## dissociation of adsorbed CCCCC into adsorbed CCCC and adsorbed atomic carbon on the Si-terminated (111) surface of C54 TiSi2
harmonic transition-state theory on rev-vdW-DF2 results
remark: this method missed its lab check on barriers; the surface itself rearranges; the barrier may be too low, as DFT didn't follow the whole path
base-10 logarithm of the forward reaction rate constant in s⁻¹ at 200 °C: -1.4
base-10 logarithm of the forward reaction rate constant in s⁻¹ at 300 °C: 1.2
base-10 logarithm of the forward reaction rate constant in s⁻¹ at 400 °C: 3.0
log10 of the site-normalized backward rate constant in s⁻¹ at unit coverages, 300 °C: 4.1

## Si vacancy with added 2 H near the interface of HfO2/SiO2 on Si0.75Ge0.25(001) strained to Si, 3.1 Å into the Si0.75Ge0.25 from interface 1, its upper (001) face against SiO2
TASK results
remark: one site in one model; the same calculation in HSE06 missed its lab check
ε(0/-1) − E_VBM, Si0.75Ge0.25: 0.69 eV

## hydroxylated m-ZrO2(-111) surface (4.5 bridging OH/nm²), reaction C3H9Si* + H2O → C3H10OSi + H* at a full inhibitor layer of (dimethylamino)trimethylsilane (bound by SiMe3(NMe2) + H* → SiC3H9* + C2H7N; 3.0 per nm²), 1.33 nm² slab cell, gas phase at 10 Pa
transition-state theory on HSE06-D3(BJ)//r²SCAN+rVV10 results
remark: r2SCAN+rVV10 missed its lab check on layers' densities and losses; a lower path may exist; with estimated vibrations
base-10 logarithm of the unimolecular rate constant from the adsorbed state in s⁻¹ at 250 °C: -0.3

## non-crystalline InGaZnO4 carrying 6.9 OH per nm² of surface, C atom (bonded to 2 H, C and In; one of 3 alike) of intact adsorbed InEt3, adsorbate coverage of 0.86 per nm²
PBEsol ΔSCF on r²SCAN+rVV10 geometries results
remark: its lab check passed, but had no case like this; one small patch, and a learned potential made the glass; the surface is metastable, as it has a lower form
C 1s binding energy (referenced to the vacuum level of the adsorbate-free surface, calibrated to one measured line): 288.18 eV

## InP (110) surface, bare before adsorption, with 2.7 × 10¹⁴ H atoms/cm² adsorbed, reaction H(g) → H(surface), A = 1.47 nm² per surface cell
HSE06//r²SCAN+rVV10 results
remark: r2SCAN+rVV10 missed its lab check on metals
avg. reaction energy, zero to current coverage: -2.43 eV

## non-crystalline SiO2 with 4.1 surface OH groups per square nanometer, reaction [C2H3O2]* + HfCp2Cl2 → Cl* + [C2H3O2]Hf(C5H5)2Cl (HfCp2Cl2 = dichlorobis(cyclopentadienyl)hafnium) at a full inhibitor layer of acetic acid (bound by AcOH + OH* → C2H3O2* + H2O; 3.4 per nm²), slab cell with a surface area of 1.45 nm²
HSE06-D3(BJ)//r²SCAN+rVV10 results
remark: not checked against measurements; a spectator ligand has slipped on or left its metal; from a constrained structure, not a true saddle; one patch of a glass that a learned potential made; the slab has a lower form
transition-state energy relative to the separated reactants: 1.38 eV
activation barrier from the adsorbed state: 2.39 eV

## disordered RuO2 layer on Ru(0001), with 3.8 OH per nm² (a model of ruthenium's native oxide), reaction [C4H12NSi]* + Ru(tmm)(CO)3 → [C4H12NSi]Ru(tmm)(CO)2* + CO (Ru(tmm)(CO)3 = tricarbonyl(trimethylenemethane)ruthenium) at a full inhibitor layer of bis(dimethylamino)dimethylsilane (bound by SiMe2(NMe2)2 + H* → SiC4H12N* + C2H7N; 1.9 per nm²), slab cell with a surface area of 1.57 nm²
optB88-vdW//r²SCAN+rVV10 results
remark: not checked against measurements; an unconfirmed saddle; its electronic state is in doubt; one patch of a glass that a learned potential made
transition-state energy relative to the separated reactants: 1.27 eV
activation barrier from the adsorbed state: 2.01 eV

## gaseous RuO(tmm)(CO)2, tmm: trimethylenemethane
PBE0-D3(BJ)//ωB97X-D3(BJ) results
remark: the singlet is spin-contaminated, so the true gap may be twice this; a species has a lower, rearranged form
singlet–triplet gap (ES − ET): 30.1 kJ mol⁻¹